Simulation summary

BiTeI [P3m1], sheet, 3 layers / r2SCAN+D3(BJ) / cleavage energy: 0.27 J/m²